Crystal  Space group  System  Theory  Remark  B_0 [GPa]  measured
TaSn2  Fddd  -  DFT (r2SCAN)  -  112  -
NaCl-type InP  -  -  GFN1-xTB (tight binding)  -  100  bulk modulus = 130 GPa (6-coordinate, high-pressure phase)
monoclinic RhCuZn4  C2/m, No. 12  -  PET-OMAD-S (machine-learned potential)  -  132  -
cubic IrSi2  Fm-3m, No. 225  -  WC  -  191  -
Y4Ni4Ga  C2/m  -  DFT (PBEsol)  -  93  -
orthorhombic Sr4Au3Sn  Pmm2, No. 25  -  PET-OMat-S (machine-learned potential)  -  33  -
tetragonal Mg3AuIn2  P4/mmm, No. 123  -  MACE-MPA-0 (machine-learned potential)  -  43  -
orthorhombic CoPd2  Cmcm, No. 63  -  DFT (PBEsol)  -  208  -
Sr2MgTe3  P-3m1  -  hybrid DFT (HSE06)  -  39  -
tetragonal Rb2MnI4  I4/mmm, No. 139  -  MACE-MPA-0 (machine-learned potential)  not the ground state  15  -
cubic Ga4P3N  Pm-3m, No. 221  on the lattice of Ga4As3N  DFT (r2SCAN)  -  64  -
tetragonal RuPb2  P4/mmm, No. 123  -  DFT (r2SCAN)  -  62  -